DFT results

SiH4 (space group I-43m) was studied in rev-vdW-DF2, where its ΔHf equals 0.02 eV atom⁻¹.